PBEsol on r2SCAN+rVV10 geometries gives a free-standing (111) film of 6 cation layers cut from monoclinic (P21/c) Hf0.5Zr0.5O2 (Hf and Zr in alternate planes, bare, doped with 1 Si for Hf per 49 Å² cell, dopants in the outermost cation layer) (remark: not checked against measurements; includes a lasting rearrangement of the host) a Si solution energy E_sol (α-cristobalite as source, monoclinic HfO2 as by-product) of 0.279 eV per Si and a dopant-induced shift in the vacuum-level step ΔE_vac (dopant side minus far side) of 0.31 eV.
r2SCAN+rVV10 predicts that an unsupported (101) nanosheet comprising 6 cationic layers of t-ZrO2 (P42/nmc) (indexed on a 3.6 × 3.6 × 5.2 Å cell, with 2 H2O taken up on each face, doped with 1 Si for Zr per 45 Å² cell, dopants in the outermost cation layer) (remark: not checked against measurements) has a Si solution energy E_sol (α-cristobalite as source, monoclinic ZrO2 as by-product) of 0.348 eV per Si.
r2SCAN+rVV10 gives a free-standing (111) slab of monoclinic (P21/c) HfO2 with 6 cation layers (unpassivated slab, 1 Si in place of Hf per 49 Å² in-plane cell, dopants in the second cation plane from the surface) (remark: not checked against measurements) a Si solution energy E_sol (α-cristobalite as source, monoclinic HfO2 as by-product) of 1.543 eV per Si and a dopant-induced shift in the vacuum-level step ΔE_vac (dopant side minus far side) of -0.03 eV.
LDA on r2SCAN+rVV10 geometries gives a free-standing (101) film of 6 cation layers cut from anatase (I41/amd) TiO2 (2×1 cell, bare, doped with 1 Si for Ti per 39 Å² cell, dopants in the middle layers) (remark: not checked against measurements) a solution energy (taking up α-cristobalite and giving off rutile TiO2) of 0.596 eV per Si and an absolute change on doping in the vacuum-level difference between the two faces of 0.02 eV.
r2SCAN on r2SCAN+rVV10 geometries predicts that a free-standing (0001) film of 6 cation layers cut from hexagonal (P-3m1) La2O3 (indexed on a 3.9 × 3.9 × 6.1 Å cell, 2×2 cell, bare, doped with 1 Si for La and 1 N for O per 53 Å² cell, dopants in the outermost cation layer) (remark: not checked against measurements; includes a lasting rearrangement of the host) has a solution energy (taking up α-cristobalite and NH3 and giving off hexagonal La2O3 and H2O) of 1.736 eV per Si and a dopant-induced shift in the vacuum-level step ΔE_vac (dopant side minus far side) of -0.46 eV.